Sb atom occupying an Ta site in amorphous Ni50Ta50, mean across local environments, one per site / r²SCAN (remark: not checked against measurements; a learned potential made the glass; only 2 sites gave a value) / formation energy of the substitutional atom, bulk Sb and Ta references: 0.15 eV
monoclinic ZrO2 [P21/c], Ca on Zr's site next to F on O's site, charge 0, spin 1/2, on the O site with 3 Zr at a mean 2.09 Å, about C1 symmetry, nucleus: Ca with 1 F at 2.23 Å and 6 O at 2.26 to 2.40 Å, part of the defect, 2.36 Å from the atom with the most spin / HSE (remark: this charge is never the stable one; the sign means little, as η is near 1) / ⁴³Ca quadrupolar coupling constant CQ: 3.15 MHz / EFG asymmetry parameter η: 0.91
the gas-phase dissociative ionization e⁻ + SeMe(NiPr2) → SeMe⁺ + NiPr2 + 2 e⁻ / CCSD(T)//ωB97X-D3(BJ) (remark: not checked against measurements) / reaction threshold energy from thermochemistry at 0 K: 10.88 eV
polar orthorhombic (Pca21) ZrO2 with Y on 6.25% of the cation sites and V on 6.25% of the cation sites, stress-free, one quasi-random Zr28Y2V2O64 cell, uniform polarization reversal through the tetragonal structure / GGA-PBEsol (remark: not checked against measurements) / end-point energy difference of the switching path (final minus initial) at fixed dopant arrangement: -3.6 meV per formula unit / half of the polarisation reversal 2P_s along the c-axis: 43.9 μC/cm2
bare Ir(111), C atom (in C2H5Ga; bonded to 3 H and C) of reacted GaEt3 (split into C2H5Ga (on Ir) and 2 × C2H5 (on Ir)), coverage 0.98 per nm² / RPBE ΔSCF on r²SCAN+rVV10 geometries (remark: not checked against measurements; other products may be lower; a charge-transfer final state, so the main line may lie higher) / ΔBE (C 1s, adsorbate-free surface WF added) vs. C bonded to 3 H and C in TEGa gas: -0.37 eV
Ti [P63/mmc], vacancy-mediated scandium diffusion, Ti-site substitutional–vacancy pair, vacancy also on the Ti site / optB86b-vdW on r²SCAN geometries (remark: not checked against measurements; a structure wasn't relaxed in its final electronic state) / Em (3D): 0.57 eV / highest saddle-point energy for solute jumps, relative to the most stable solute–vacancy pair: 0.24 eV / impurity–vacancy binding energy (positive if attractive): 0.15 eV
hydroxylated (001) surface of monoclinic HfO2 with 7.6 bridging OH groups per nm², N atom (in C7H11HfN; bonded to 2 C and Hf, and to Hf of the surface) of the adsorbed product of the step O-H* + O-Hf(C5H5)(NMe2)2* → (O)2Hf(C5H5)(NMe2)* + HNMe2 (earlier: HfCp(NMe2)3 binds at O-H and loses NMe2 as HNMe2), coverage = 0.95/nm2 / PBEsol ΔSCF on r²SCAN+rVV10 geometries (remark: not checked against measurements; the product may have lower forms) / N 1s core-level shift (CLS) vs. N bonded to 2 C and Hf in gas-phase CpHf(NMe2)3, averaged over 3 such atoms: 0.03 eV
missing O atom near the interface of an Al2O3 film on In0.5Ga0.5As(110), 4.2 Å into the amorphous Al2O3 from interface 2, the lower (110) face of In0.5Ga0.5As against Al2O3, at a site bonded to 3 Al / TASK (remark: one site in one model; shallow levels aren't counted; includes a wider rearrangement of the stack; a lower structure may be missing) / equilibrium trap charge state with the Fermi level at Ev of In0.5Ga0.5As: 2 e / equilibrium charge state with EF at the conduction band edge of In0.5Ga0.5As: 0.00 e